DFT results

Within HSE06 on r2SCAN geometries, ZnTe (space group F-43m) doped with N to 1.1×10²¹ cm⁻³ (6.25% substitution of Te) (neutral dopants in a periodic supercell, lattice constants fixed at the undoped r2SCAN+rVV10 values, without SOC) (remark: not checked against measurements) is found to have a distance of the Fermi level below the top of the valence band when as many holes are added to the undoped host's rigid bands of 0.255 eV and an electronic density of states at E_F from the undoped band structure, held rigid with the same number of valence band holes of 6.8e+21 per eV per cm³.
Within TASK on r2SCAN geometries, BAs (space group F-43m) doped with Be to 1.1×10²¹ cm⁻³ (3.12% substitution of B) (without spin-orbit coupling, periodic arrangement of neutral dopant atoms, undoped bulk r2SCAN cell dimensions) (remark: not checked against measurements) is found to have a depth of the Fermi level below the VBM of 0.426 eV and a height of the conduction-band minimum (CBM) above the Fermi energy of 1.949 eV.
Within HSE06 on r2SCAN+rVV10 geometries, 2H-MoSe2 (P63/mmc) with V on 4.17% of the Mo sites (6.7×10²⁰ cm⁻³) (bulk layered crystal, periodic array of neutral dopants, at the undoped r2SCAN+rVV10 lattice, no spin-orbit coupling) (remark: not checked against measurements) is found to have a distance of the Fermi level below the top of the valence band when as many holes are added to the undoped host's rigid bands of 0.303 eV and an electronic density of states at E_F from the undoped band structure, held rigid with the same number of valence band holes of 5e+21 per eV per cm³.
Within r²SCAN, InAs (F-43m) with Hg on 6.25% of the In sites (1.1×10²¹ cm⁻³) (periodic array of neutral dopants, at the undoped r2SCAN+rVV10 lattice, no spin-orbit coupling) (remark: not checked against measurements) is found to have a distance of E_F below the VB edge (undoped host, equal number of holes, jellium countercharge) of 0.280 eV.
phosphorus-doped ZnSe (F-43m) with a dopant concentration of 3.4×10²⁰ atoms/cm³ (1.56% of the selenium replaced) (without spin-orbit coupling, periodic arrangement of neutral dopant atoms, undoped bulk r2SCAN cell dimensions) was studied in r²SCAN (remark: not checked against measurements), where its distance of the Fermi level below the top of the valence band when as many holes are added to the undoped host's rigid bands equals 0.091 eV and its electronic density of states at E_F from the undoped band structure, held rigid with the same number of valence band holes equals 5.7e+21 per eV per cm³.
tin-doped InAs (F-43m) with a dopant concentration of 5.6×10²⁰ atoms/cm³ (3.12% of the arsenic replaced) (neutral dopants in a periodic supercell, lattice constants fixed at the undoped r2SCAN+rVV10 values, without SOC) was studied in TASK on r2SCAN geometries (remark: not checked against measurements), where its distance of E_F below the VB edge (undoped host, equal number of holes, jellium countercharge) equals 0.187 eV.
Within TASK on r2SCAN geometries, mercury-doped GaAs (F-43m) with a dopant concentration of 3.4×10²⁰ atoms/cm³ (1.56% of the gallium replaced) (without spin-orbit coupling, periodic arrangement of neutral dopant atoms, undoped bulk r2SCAN cell dimensions) (remark: not checked against measurements) is found to have a depth of the Fermi level below the VBM of 0.138 eV and a height of the conduction-band minimum (CBM) above the Fermi energy of 1.583 eV.
c-BN:Be (F-43m) with Be_B on 1.56% of B sites, 1.3×10²¹ cm⁻³ (without spin-orbit coupling, periodic arrangement of neutral dopant atoms, undoped bulk r2SCAN cell dimensions) was studied in r²SCAN (remark: not checked against measurements), where its depth of the Fermi level below the VBM equals 0.184 eV and its height of the conduction-band minimum (CBM) above the Fermi energy equals 5.135 eV.